Compound	Symmetry	Case	Theory	Result
tetragonal neodymium titanium germanide (NdTiGe)	P4/nmm	(0 0 1) slab, 7.8 Å thick layer	DFT (PBEsol)	mean distance to the closest neighbouring atom 2.802 Å; vertical distance between the film's topmost and bottommost nuclei 5.369 Å; minimum nearest-neighbour distance 2.698 Å
CuFeSb	-	(100) film, about 8 Å thick, with Ag for the outermost Cu	DFT (PBEsol)	mean distance to the closest neighbouring atom 2.524 Å; vertical height h between the lowest and highest atoms 6.413 Å; shortest interatomic distance between a substituted site and the remainder of the film 2.712 Å
orthorhombic rubidium silver niobium sulfide (Rb₂AgNbS₄)	Fddd	(1 0 0) slab, 4.4 Å thick layer	DFT (r2SCAN)	mean distance to the closest neighbouring atom 2.554 Å; vertical distance between the film's topmost and bottommost nuclei 4.289 Å; minimum nearest-neighbour distance 2.096 Å
trigonal BaPdSbO₆(112̄0) surface	P312	5.3 Å thick layer	DFT (PBEsol)	mean distance to the closest neighbouring atom 1.968 Å; vertical distance between the film's topmost and bottommost nuclei 5.134 Å; minimum nearest-neighbour distance 1.826 Å
Ru4Ni	Immm	(001) surface, 19.6 Å film	DFT (r2SCAN)	mean distance to the closest neighbouring atom 2.536 Å; vertical distance between the film's topmost and bottommost nuclei 18.04 Å; minimum nearest-neighbour distance 2.461 Å
rhombohedral Ga₄BP₄Sb(112̄0) surface	R3m	5.7 Å thick layer	DFT (r2SCAN)	mean distance to the closest neighbouring atom 2.242 Å; vertical distance between the film's topmost and bottommost nuclei 4.660 Å; minimum nearest-neighbour distance 1.772 Å
trigonal ordered In₀.₂₅Ga₀.₇₅P₀.₇₅Sb₀.₂₅(112̄0) surface	P3m1	10.1 Å thick layer	DFT (r2SCAN)	mean distance to the closest neighbouring atom 2.398 Å; vertical distance between the film's topmost and bottommost nuclei 9.133 Å; minimum nearest-neighbour distance 2.278 Å
MnPd₄Cu₄ intermetallic	-	(110)-oriented slab, approximately 11 Å thick, indexed in the ordered unit cell, with Ag on the outermost Cu sites	DFT (PBEsol)	mean distance to the closest neighbouring atom 2.572 Å; vertical height h between the lowest and highest atoms 9.692 Å; shortest interatomic distance between a substituted site and the remainder of the film 2.679 Å
LiSnS2	R-3m	(10-10) surface, 5.4 Å film	DFT (r2SCAN)	mean distance to the closest neighbouring atom 2.436 Å; vertical distance between the film's topmost and bottommost nuclei 4.476 Å; minimum nearest-neighbour distance 2.280 Å
La2AuAl6Ge4	R-3m	(10-11) surface, 3.7 Å film	DFT (r2SCAN)	mean distance to the closest neighbouring atom 2.573 Å; vertical distance between the film's topmost and bottommost nuclei 5.071 Å; minimum nearest-neighbour distance 2.417 Å
tetragonal Au₂Cu₃ intermetallic	I4/mmm	(1 1 0) slab, 8.6 Å thick layer	DFT (r2SCAN)	mean distance to the closest neighbouring atom 2.570 Å; vertical distance between the film's topmost and bottommost nuclei 6.644 Å; minimum nearest-neighbour distance 2.466 Å
orthorhombic lanthanum aluminum silicide (La₂AlSi)	Pmc2₁	(0 1 0) slab, 12.1 Å thick layer	DFT (r2SCAN)	mean distance to the closest neighbouring atom 2.856 Å; vertical distance between the film's topmost and bottommost nuclei 10.60 Å; minimum nearest-neighbour distance 2.560 Å
rhombohedral titanium tantalum niobium carbide (Ti₂TaNbC₃)	R3m	(112̄0) slab, 6.2 Å thick layer	DFT (r2SCAN)	mean distance to the closest neighbouring atom 2.052 Å; vertical distance between the film's topmost and bottommost nuclei 4.740 Å; minimum nearest-neighbour distance 2.002 Å
Ru₂Rh₂NiAl₅ intermetallic	-	(110)-oriented slab, approximately 8 Å thick, with Ir on the outermost Ru sites	DFT (PBEsol)	mean distance to the closest neighbouring atom 2.508 Å; vertical height h between the lowest and highest atoms 6.424 Å; shortest interatomic distance between a substituted site and the remainder of the film 2.495 Å
Y2PdAg	P4/mmm	(110) surface, 19.8 Å film	DFT (r2SCAN)	mean distance to the closest neighbouring atom 2.974 Å; vertical distance between the film's topmost and bottommost nuclei 17.61 Å; minimum nearest-neighbour distance 2.831 Å
hexagonal dilithium peroxide(112̄0) surface	P6̄m2	9.3 Å thick layer	hybrid DFT (HSE06)	mean distance to the closest neighbouring atom 1.712 Å; vertical distance between the film's topmost and bottommost nuclei 7.730 Å; minimum nearest-neighbour distance 1.475 Å